We ran rev-vdW-DF2 on a sheet of Hf3SSe2Te3 in R3 (1 layer) and found that its calculated energy band gap is 0.00 eV.
We ran PET-OMat-S (machine-learned potential) on Sc$_{2}$Ag$_{2}$Al in #65 and found that its cell volume per atom is 19.6 A^3/atom.
When the (001) surface plane of Ta$_{2}$Mn in #139 (4.8 Å film) is calculated with r2SCAN+SOC, the γ$_{surf}$ is 3.20 J/m^2.
We ran PBEsol on Cd substituting for Au in Pt3Au in C2/m (1 in 9) and found that its DOS within ~0.4 eV of E$_{F}$ is 1.128 states/eV per atom.
We ran r²SCAN on BaPt$_{2}$CuAu$_{2}$ in #66 and found that its volumetric mass density is 13.67 g cm⁻³, its average nearest-neighbor distance ⟨d$_{NN}$⟩ is 2.796 Å, its unit-cell parameter a is 5.488 Å, its b lattice parameter is 9.967 Å, its unit cell dimension c is 8.748 Å and its Au–neighbour distance averaged over the 8 closest atoms is 2.782 Å.
When Hf3PtS4Te4 in P2/m is calculated with rVV10, the min. optical phonon freq. at Γ (imag. as negative) is 27.77 cm^-1.
We ran PBEsol on the (110) surface of HgSe in Pmn21 (7.8 Å film) and found that its calculated minimum direct energy gap is 0.828 eV. Experiment gives bulk HgSe (F-43m) a band gap of 0.0 eV (zero-gap material).
We ran HLE17 on a Va$_{\mathrm{Rb}}^{0}$ center in RbC$_{3}$O$_{3}$ in #12 (28-atom cell) and found that its total spin magnetic moment of the cell is 0.999 Bohr magnetons and its highest spin magnetic moment among all atomic sites is 0.110 Bohr magnetons.
We ran HSE06+D3(BJ) on Pb substituting for In in In2Bi2Te5 in P-3m1 (1 in 8) (remark: doubtful: it includes the strain energy of another functional's geometry) and found that its ΔE$_{sub}$ is 0.09 eV.
When IrPt$_{4}$Pd$_{3}$ in #139 is calculated with r²SCAN, the DOS within ~0.2 eV of E$_{F}$ is 1.458 states/eV per atom.
When a neutral Rh-on-Ru antisite in RuRhAl12 in Amm2 (56-atom cell, from the pure elements) is calculated with PBEsol, the formation energy is -0.06 eV.
We ran r²SCAN on Y$_{5}$TeSe$_{5}$ in #2 and found that its unit-cell parameter a is 5.831 Å, its b lattice parameter is 7.116 Å and its unit cell dimension c is 8.241 Å.
When a Co$_{\mathrm{Pt}}$ center (next to 4 Al, 4 Ni and 4 Pt) in Pt$_{4}$Ni$_{3}$Al$_{2}$ in #12 (1 in 16) is calculated with HSE06 (remark: doubtful: it relaxed to a cell whose proportions differ from the given one's by over 8%), the ΔE$_{sub}$ is -5.17 eV.
We ran r2SCAN+SOC on In$_{3}$Al$_{2}$N$_{4}$As in #8 and found that its DOS within ~0.4 eV of E$_{F}$ is 0.059 states/eV per atom.
When SrLaPSe in R3m is calculated with LDA, the calculated widest gap in the density of states around E$_{F}$ is 0.840 eV and the calculated energy of the lowest unoccupied state relative to the highest occupied state is 0.840 eV.
We ran r²SCAN on the (11$\bar{2}$0) surface plane of Hf$_{2}$GaC in #166 (9.8 Å film) and found that its DOS within ~0.2 eV of E$_{F}$ is 0.530 states/eV per atom.